DFT results

Compound  Space group  Functional  Result
Sc-Ag compound Sc2Ag  I4/mmm  DFT-r2SCAN  ⟨V_Bader⟩(Sc) 16.1 Å3; ⟨V_Bader⟩(Ag) 30.5 Å3
Sc4PtC2 (scandium platinum carbide)  Cmcm  DFT-r2SCAN  ⟨V_Bader⟩(Sc) 11.0 Å3; ⟨V_Bader⟩(Pt) 31.6 Å3; ⟨V_Bader⟩(C) 18.7 Å3
CeCo2P2  I4/mmm  DFT-r2SCAN  ⟨V_Bader⟩(Ce) 17.8 Å3; ⟨V_Bader⟩(Co) 11.1 Å3; ⟨V_Bader⟩(P) 15.8 Å3
Y3CTe2  Immm  r²SCAN+rVV10  ⟨V_Bader⟩(Y) 16.1 Å3; ⟨V_Bader⟩(C) 24.4 Å3; ⟨V_Bader⟩(Te) 37.5 Å3
Sr4Ti3IrO12 (strontium titanium iridium oxide)  P4/m  DFT-r2SCAN  ⟨V_Bader⟩(Sr) 15.4 Å3; ⟨V_Bader⟩(Ti) 6.7 Å3; ⟨V_Bader⟩(Ir) 11.5 Å3; ⟨V_Bader⟩(O) 12.2 Å3
La-Co-In compound La8Co2In3  Pmn21  DFT-r2SCAN  ⟨V_Bader⟩(La) 27.9 Å3; ⟨V_Bader⟩(Co) 21.2 Å3; ⟨V_Bader⟩(In) 39.0 Å3
Ca4AgAl3  Pmm2  DFT-r2SCAN  ⟨V_Bader⟩(Ca) 16.7 Å3; ⟨V_Bader⟩(Ag) 41.0 Å3; ⟨V_Bader⟩(Al) 37.9 Å3
Cs2CaThS4 (cesium calcium thorium sulfide)  P2/m  r²SCAN+rVV10  ⟨V_Bader⟩(Cs) 36.5 Å3; ⟨V_Bader⟩(Ca) 13.8 Å3; ⟨V_Bader⟩(Th) 21.2 Å3; ⟨V_Bader⟩(S) 34.1 Å3
Ni3P2Se8  P-3m1  r²SCAN+rVV10  ⟨V_Bader⟩(Ni) 12.7 Å3; ⟨V_Bader⟩(P) 16.2 Å3; ⟨V_Bader⟩(Se) 28.8 Å3
YNi4Ge (yttrium nickel germanide)  Cmmm  DFT-r2SCAN  ⟨V_Bader⟩(Y) 14.2 Å3; ⟨V_Bader⟩(Ni) 13.2 Å3; ⟨V_Bader⟩(Ge) 15.4 Å3
Hf-Ni compound Hf8Ni21  P-1  DFT-r2SCAN  ⟨V_Bader⟩(Hf) 12.7 Å3; ⟨V_Bader⟩(Ni) 13.1 Å3
CrB-type SrSi  -  DFT-r2SCAN  ⟨V_Bader⟩(Sr) 21.4 Å3; ⟨V_Bader⟩(Si) 34.0 Å3